We ran Boltzmann equation in PET-MAD, on a structure that the potential relaxed and DFT didn't on Ba2Pb (Pnma) (temperature: 300) and found that its isotropic average of the lattice thermal conductivity κ_l at 300 K from MLP-based BTE calculations is 0.74 W/m-K, its lattice thermal conductivity along the most conductive direction at 300 K from the Boltzmann transport equation with a machine-learned potential is 0.78 W/m-K, its κ_L along the lowest-κ direction at 300 K (MLIP, BTE) is 0.69 W/m-K, its max/min LTC anisotropy at 300 K (MLIP-BTE) is 1.13, its directionally averaged lattice thermal conductivity κ_L of the isotopically pure crystal at 300 K from the phonon BTE with an ML potential is 0.74 W/m-K and its average phonon linewidth-to-frequency ratio at 300 K from the Boltzmann transport equation with a machine-learned interatomic potential is 2.1 %. When YNb3S6 (R32) (temperature: 300) is calculated with Boltzmann equation in PET-MAD, on a structure that the potential relaxed and DFT didn't, the isotropic average of the lattice thermal conductivity κ_l at 300 K from MLP-based BTE calculations is 10.79 W/m-K, the lattice thermal conductivity along the most conductive direction at 300 K from the Boltzmann transport equation with a machine-learned potential is 13.36 W/m-K, the κ_L along the lowest-κ direction at 300 K (MLIP, BTE) is 5.64 W/m-K, the max/min LTC anisotropy at 300 K (MLIP-BTE) is 2.37, the directionally averaged lattice thermal conductivity κ_L of the isotopically pure crystal at 300 K from the phonon BTE with an ML potential is 10.87 W/m-K and the average phonon linewidth-to-frequency ratio at 300 K from the Boltzmann transport equation with a machine-learned interatomic potential is 0.5 %. When LuYO2Te (P4/nmm) (temperature: 300) is calculated with Boltzmann equation in PET-MAD, on a structure that the potential relaxed and DFT didn't, the isotropic average of the lattice thermal conductivity κ_l at 300 K from MLP-based BTE calculations is 8.58 W/m-K, the lattice thermal conductivity along the most conductive direction at 300 K from the Boltzmann transport equation with a machine-learned potential is 11.94 W/m-K, the κ_L along the lowest-κ direction at 300 K (MLIP, BTE) is 1.86 W/m-K, the max/min LTC anisotropy at 300 K (MLIP-BTE) is 6.43, the directionally averaged lattice thermal conductivity κ_L of the isotopically pure crystal at 300 K from the phonon BTE with an ML potential is 8.72 W/m-K and the average phonon linewidth-to-frequency ratio at 300 K from the Boltzmann transport equation with a machine-learned interatomic potential is 1.2 %. We ran Boltzmann equation in PET-MAD, on a structure that the potential relaxed and DFT didn't on MgNb2O4 (Pnnm) (temperature: 300) and found that its isotropic average of the lattice thermal conductivity κ_l at 300 K from MLP-based BTE calculations is 27.65 W/m-K, its lattice thermal conductivity along the most conductive direction at 300 K from the Boltzmann transport equation with a machine-learned potential is 41.70 W/m-K, its κ_L along the lowest-κ direction at 300 K (MLIP, BTE) is 9.45 W/m-K, its max/min LTC anisotropy at 300 K (MLIP-BTE) is 4.41, its directionally averaged lattice thermal conductivity κ_L of the isotopically pure crystal at 300 K from the phonon BTE with an ML potential is 28.10 W/m-K and its average phonon linewidth-to-frequency ratio at 300 K from the Boltzmann transport equation with a machine-learned interatomic potential is 0.6 %. When half-Heusler NbRuSb (F-43m) (temperature: 300) is calculated with Boltzmann equation in PET-OMAD (on a structure that the potential relaxed and DFT didn't), the isotropic average of the lattice thermal conductivity κ_l at 300 K from MLP-based BTE calculations is 18.10 W/m-K, the lattice thermal conductivity along the most conductive direction at 300 K from the Boltzmann transport equation with a machine-learned potential is 18.10 W/m-K, the κ_L along the lowest-κ direction at 300 K (MLIP, BTE) is 18.1 W/m-K, the max/min LTC anisotropy at 300 K (MLIP-BTE) is 1.00, the directionally averaged lattice thermal conductivity κ_L of the isotopically pure crystal at 300 K from the phonon BTE with an ML potential is 18.60 W/m-K and the average phonon linewidth-to-frequency ratio at 300 K from the Boltzmann transport equation with a machine-learned interatomic potential is 0.4 %. When strontium cerate (Pnma) (temperature: 300) is calculated with Boltzmann equation in PET-OMat, on a structure that the potential relaxed and DFT didn't, the isotropic average of the lattice thermal conductivity κ_l at 300 K from MLP-based BTE calculations is 2.04 W/m-K, the lattice thermal conductivity along the most conductive direction at 300 K from the Boltzmann transport equation with a machine-learned potential is 2.25 W/m-K, the κ_L along the lowest-κ direction at 300 K (MLIP, BTE) is 1.76 W/m-K, the max/min LTC anisotropy at 300 K (MLIP-BTE) is 1.28, the directionally averaged lattice thermal conductivity κ_L of the isotopically pure crystal at 300 K from the phonon BTE with an ML potential is 2.04 W/m-K and the average phonon linewidth-to-frequency ratio at 300 K from the Boltzmann transport equation with a machine-learned interatomic potential is 5.4 %. We ran Boltzmann equation in PET-MAD, on a structure that the potential relaxed and DFT didn't on Na2Th3As2O4 (I4/mmm) (temperature: 300) and found that its isotropic average of the lattice thermal conductivity κ_l at 300 K from MLP-based BTE calculations is 6.41 W/m-K, its lattice thermal conductivity along the most conductive direction at 300 K from the Boltzmann transport equation with a machine-learned potential is 8.11 W/m-K, its κ_L along the lowest-κ direction at 300 K (MLIP, BTE) is 2.99 W/m-K, its max/min LTC anisotropy at 300 K (MLIP-BTE) is 2.71, its directionally averaged lattice thermal conductivity κ_L of the isotopically pure crystal at 300 K from the phonon BTE with an ML potential is 6.41 W/m-K and its average phonon linewidth-to-frequency ratio at 300 K from the Boltzmann transport equation with a machine-learned interatomic potential is 1.6 %. We ran Boltzmann equation in PET-MAD, on a structure that the potential relaxed and DFT didn't on K4CdAs2 (R-3m) (temperature: 300) and found that its isotropic average of the lattice thermal conductivity κ_l at 300 K from MLP-based BTE calculations is 1.09 W/m-K, its lattice thermal conductivity along the most conductive direction at 300 K from the Boltzmann transport equation with a machine-learned potential is 1.11 W/m-K, its κ_L along the lowest-κ direction at 300 K (MLIP, BTE) is 1.04 W/m-K, its max/min LTC anisotropy at 300 K (MLIP-BTE) is 1.07, its directionally averaged lattice thermal conductivity κ_L of the isotopically pure crystal at 300 K from the phonon BTE with an ML potential is 1.09 W/m-K and its average phonon linewidth-to-frequency ratio at 300 K from the Boltzmann transport equation with a machine-learned interatomic potential is 4.1 %. We ran Boltzmann equation in PET-MAD, on a structure that the potential relaxed and DFT didn't on scandium vanadate (I41/amd) (temperature: 300) and found that its isotropic average of the lattice thermal conductivity κ_l at 300 K from MLP-based BTE calculations is 3.94 W/m-K, its lattice thermal conductivity along the most conductive direction at 300 K from the Boltzmann transport equation with a machine-learned potential is 4.51 W/m-K, its κ_L along the lowest-κ direction at 300 K (MLIP, BTE) is 3.65 W/m-K, its max/min LTC anisotropy at 300 K (MLIP-BTE) is 1.24, its directionally averaged lattice thermal conductivity κ_L of the isotopically pure crystal at 300 K from the phonon BTE with an ML potential is 3.94 W/m-K and its average phonon linewidth-to-frequency ratio at 300 K from the Boltzmann transport equation with a machine-learned interatomic potential is 3.8 %. We ran Boltzmann equation in PET-MAD, on a structure that the potential relaxed and DFT didn't on RhAsS (P213) (temperature: 300) and found that its isotropic average of the lattice thermal conductivity κ_l at 300 K from MLP-based BTE calculations is 31.48 W/m-K, its lattice thermal conductivity along the most conductive direction at 300 K from the Boltzmann transport equation with a machine-learned potential is 31.48 W/m-K, its κ_L along the lowest-κ direction at 300 K (MLIP, BTE) is 31.48 W/m-K, its max/min LTC anisotropy at 300 K (MLIP-BTE) is 1.00, its directionally averaged lattice thermal conductivity κ_L of the isotopically pure crystal at 300 K from the phonon BTE with an ML potential is 31.57 W/m-K and its average phonon linewidth-to-frequency ratio at 300 K from the Boltzmann transport equation with a machine-learned interatomic potential is 0.3 %. When Ba2P7Br (P21/m) (temperature: 300) is calculated with Boltzmann equation in PET-MAD, on a structure that the potential relaxed and DFT didn't, the isotropic average of the lattice thermal conductivity κ_l at 300 K from MLP-based BTE calculations is 0.56 W/m-K, the lattice thermal conductivity along the most conductive direction at 300 K from the Boltzmann transport equation with a machine-learned potential is 0.60 W/m-K, the κ_L along the lowest-κ direction at 300 K (MLIP, BTE) is 0.52 W/m-K, the max/min LTC anisotropy at 300 K (MLIP-BTE) is 1.14, the directionally averaged lattice thermal conductivity κ_L of the isotopically pure crystal at 300 K from the phonon BTE with an ML potential is 0.56 W/m-K and the average phonon linewidth-to-frequency ratio at 300 K from the Boltzmann transport equation with a machine-learned interatomic potential is 4.4 %. When KAlSn (P63/mmc) (temperature: 300, grain: 50) is calculated with Boltzmann equation in PET-MAD, on a structure that the potential relaxed and DFT didn't, the isotropic average of the lattice thermal conductivity κ_l at 300 K from MLP-based BTE calculations is 5.01 W/m-K, the lattice thermal conductivity along the most conductive direction at 300 K from the Boltzmann transport equation with a machine-learned potential is 6.85 W/m-K, the κ_L along the lowest-κ direction at 300 K (MLIP, BTE) is 1.34 W/m-K, the max/min LTC anisotropy at 300 K (MLIP-BTE) is 5.12, the directionally averaged lattice thermal conductivity κ_L of the isotopically pure crystal at 300 K from the phonon BTE with an ML potential is 5.16 W/m-K and the average phonon linewidth-to-frequency ratio at 300 K from the Boltzmann transport equation with a machine-learned interatomic potential is 1.9 %.